First-principles data

[PW91] ordered Ti₀.₅Zr₀.₅C [P4/mmm, No. 123], (110)-oriented surface, 20.5 Å film: E_vac − E_F = 3.9 eV